DFT results

compound, symmetry, case, method, result
CaBi2O4, P42/mbc, -, r2SCAN+rVV10, net magnetic moment 0.00 μB per atom
1T-Nb2CS2, -, -, vdW-DF-cx, density 5.53 g/cm³; energy above competing phases 8 meV/atom; states at Fermi level 0.26 per eV per atom
CoNiCu2, P-6m2, "double counting: fixed, bands: r2scan, kelvin: 600", r2SCAN+DMFT at 600 K with a fixed double counting, resistivity's change with a tenth of the assumed scattering rate 49 %
half-Heusler LiInSi, -, temperature: 300, r2SCAN+rVV10, lattice thermal conductivity in its best direction at 300 K by the Boltzmann equation in r2SCAN 11.90 W/(m K); mean lattice thermal conductivity with one isotope of each element at 300 K by the Boltzmann equation in r2SCAN 11.99 W/(m K); share of the heat-carrying phonons' scattering that is by four-phonon collisions in r2SCAN with dispersion forces at 300 K 10 %; free path beyond which half of the heat is carried at 300 K by the Boltzmann equation in r2SCAN 103.6 nm; lattice thermal conductivity along a at 300 K by the Boltzmann equation in r2SCAN 11.90 W/(m K); lattice thermal conductivity along b at 300 K by the Boltzmann equation in r2SCAN 11.90 W/(m K)